Simulation summary

Formula	Symmetry	System	Theory	Formation energy [eV]
MnPt4PdAs	P4/mmm	neutral Pd interstitial, 28-atom cell, from the pure elements	GGA-PBEsol	1.44